DFT results

Within r²SCAN, UPt5 (space group F-43m) is found to have a largest spin moment within a sphere of 1.71 μB.

Within r2SCAN+rVV10, orthorhombic Cu2Ba2As3 (space group Cmcm) is found to have an interband ε2 (0.5 eV) of 23, an interband ε2 (0.75 eV) of 12, an interband ε2 (1 eV) of 9.5, an interband ε2 (1.25 eV) of 6.7, an interband ε2 (1.5 eV) of 6.7 and an interband ε2 (2 eV) of 9.2.

orthorhombic CeTe2S (space group Cmcm) was studied in r2SCAN+rVV10, where its field gradient Vzz (S) equals -3.55 ×10²¹ V/m², its field gradient's asymmetry (S) equals 0.00, its quadrupole coupling size (S) equals 5.96 MHz and its highest NQR line (S) equals 2.98 MHz.

hexagonal Ta (tantalum) (space group P63/mmc) was studied in r²SCAN, where its resistivity times mean free path along worst axis equals 34.7 ×10⁻¹⁶ Ω m².

Within r2SCAN with spin–orbit coupling, rhombohedral KIF2 (space group R-3m) is found to have a valence spin splitting of 0.00 meV, a valence spin splitting coefficient α of 0.00 eV Å, a conduction spin splitting of 0.00 meV and a conduction spin splitting coefficient α of 0.00 eV Å.

orthorhombic Ag2NiSc6 (space group Amm2) was studied in r²SCAN, where its formation energy equals -0.20 eV per atom.

orthorhombic In2RuLa (space group Cmcm) was studied in r²SCAN, where its interband ε2 (0.5 eV) equals 18, its interband ε2 (0.75 eV) equals 25, its interband ε2 (1 eV) equals 24, its interband ε2 (1.25 eV) equals 21, its interband ε2 (1.5 eV) equals 15 and its interband ε2 (2 eV) equals 19.

Within r2SCAN+U, CoPtTaO6 (space group P42nm) is found to have an energy above hull of 46 meV/atom, a density of 9.37 g/cm³ and a formation energy with spin-orbit coupling of -1.788 eV/atom.

Within r²SCAN, triclinic Cu3(PO4)2 (copper(II) phosphate) (space group P-1) is found to have a mean Bader charge (Cu) of 1.29 e, a mean Bader charge (P) of 3.87 e and a mean Bader charge (O) of -1.45 e.

Within r²SCAN, rhombohedral SnIr3Mg2 (space group R-3m) is found to have an interband ε2 (3 eV) of 11 and an interband ε2 (5 eV) of 5.9.

Within r²SCAN, ScTi4Se8 (space group C2) is found to have an electrons per atom (filled shells, Sc 3d) of 1.7, an electrons per atom (filled shells, Ti 3d) of 2.7, a band centre from the Fermi level (filled shells, Ti 3d) of -2.70 eV, an electrons per atom (filled shells, Se 4p) of 4.6 and a band centre from the Fermi level (filled shells, Se 4p) of -3.38 eV.

Within r²SCAN, trigonal Mo2GaAgO8 (space group P-3m1) is found to have a gap slope with pressure of -58.0 meV/GPa, a calculated gap slope with log volume of 3.70 eV, a calculated least direct gap slope with log volume of 3.87 eV and a hydrostatic bulk modulus of 63.7 GPa.

Ba2ZnF6 (space group I4/mmm) was studied in r2SCAN shifted to the HSE06 gap, where its refractive index at long wavelengths equals 1.56, its electronic permittivity equals 2.45, its refractive index at 589 nm equals 1.57, its birefringence at long wavelengths equals 0.003, its birefringence at 589 nm equals 0.003 and its Abbe number equals 88.

Within r²SCAN, Ti4Co4Si7 (space group I4/mmm) is found to have a states at the Fermi level of 0.42 per eV per atom.

monoclinic ReTlNa2Cl8 (space group P2/m) was studied in HSE, where its calculated band gap equals 0.85 eV.

Within HSE, trigonal Zn2Cu2Ca3Sb4 (space group P-3m1) is found to have a calculated least direct gap of 0.19 eV and a calculated band gap with spin-orbit coupling of 0.00 eV.

Within HSE, cubic Li2PtH6 (lithium hexahydridoplatinate(IV)) (space group Fm-3m) is found to have a calculated least direct gap of 5.64 eV, a calculated band gap with spin-orbit coupling of 3.87 eV and a calculated least direct gap with spin-orbit coupling of 5.48 eV.

monoclinic PaSm2K2Se6 (space group C2/m) was studied in r2SCAN+rVV10, where its volume equals 32.1 Å³ per atom.

monoclinic Cs8At3Br4 (space group C2/m) was studied in r2SCAN+rVV10, where its states at the Fermi level per eV per atom of its element (At 6p) equals 0.008 and its states at the Fermi level per eV per atom of its element (Br 4p) equals 0.005.

BaAu2InBi (space group I-4m2) was studied in r2SCAN+rVV10, where its formation energy equals -0.57 eV per atom.

Within r2SCAN+U+rVV10, trigonal VSrRbCl6 (space group P312) is found to have a magnetic moment of 0.22 μB per atom.

Lu8CoIn3 (space group P63mc) was studied in r²SCAN, where its states at the Fermi level equals 0.14 per eV per atom.

Within r²SCAN, c-zirconium(IV) nitride is found to have an elastic constant (C11) of 362 GPa, an elastic constant (C12) of 110 GPa and an elastic constant (C44) of 99.9 GPa.

Within r2SCAN+rVV10, triclinic C7H13ClOPdS (space group P-1) is found to have a mean Bader charge (Pd) of 0.46 e, a mean Bader charge (H) of 0.05 e, a mean Bader charge (C) of 0.08 e, a mean Bader charge (O) of -1.22 e, a mean Bader charge (S) of 0.09 e and a mean Bader charge (Cl) of -0.54 e.